Calculated properties

When Nb4GaC2 in R-3m is calculated with r²SCAN, the R at λ = 450 nm is 51 %, the R at λ = 550 nm is 58 %, the R at λ = 633 nm is 53 % and the R at λ = 650 nm is 53 %.

When Hf2Rh2Sn in P4/mbm is calculated with r²SCAN, the R at λ = 450 nm is 48 %, the R at λ = 550 nm is 48 %, the R at λ = 633 nm is 50 % and the R at λ = 650 nm is 51 %.

When YPdCu in P-6m2 is calculated with r²SCAN, the R at λ = 450 nm is 52 %, the R at λ = 550 nm is 51 %, the R at λ = 633 nm is 44 % and the R at λ = 650 nm is 44 %.

When LaY5Rh6 in Immm is calculated with r²SCAN, the R at λ = 450 nm is 38 %, the R at λ = 550 nm is 40 %, the R at λ = 633 nm is 52 % and the R at λ = 650 nm is 54 %.

When Zr2Ti in Cmcm is calculated with r²SCAN, the R at λ = 450 nm is 62 %, the R at λ = 550 nm is 61 %, the R at λ = 633 nm is 61 % and the R at λ = 650 nm is 60 %.

When Fe2MnAl in P4mm is calculated with r²SCAN, the R at λ = 450 nm is 53 %, the R at λ = 550 nm is 55 %, the R at λ = 633 nm is 54 % and the R at λ = 650 nm is 54 %.

We ran r²SCAN on UNi4Al in F-43m and found that its R at λ = 450 nm is 59 %, its R at λ = 550 nm is 52 %, its R at λ = 633 nm is 54 % and its R at λ = 650 nm is 55 %.

We ran r²SCAN on Y3PdGa3Si2 in P-62m and found that its R at λ = 450 nm is 53 %, its R at λ = 550 nm is 49 %, its R at λ = 633 nm is 54 % and its R at λ = 650 nm is 53 %.

When SrMgIrZn in R3m is calculated with r²SCAN, the R at λ = 450 nm is 59 %, the R at λ = 550 nm is 56 %, the R at λ = 633 nm is 54 % and the R at λ = 650 nm is 53 %.

When LaPt3Ga2 in P6/mmm is calculated with r²SCAN, the R at λ = 450 nm is 47 %, the R at λ = 550 nm is 55 %, the R at λ = 633 nm is 56 % and the R at λ = 650 nm is 57 %.

When Hf3Ir2AuAl3 in P-62m is calculated with r²SCAN, the R at λ = 450 nm is 53 %, the R at λ = 550 nm is 51 %, the R at λ = 633 nm is 57 % and the R at λ = 650 nm is 57 %.

When Pd5AlSi in P4/mmm is calculated with r²SCAN, the R at λ = 450 nm is 61 %, the R at λ = 550 nm is 64 %, the R at λ = 633 nm is 62 % and the R at λ = 650 nm is 61 %.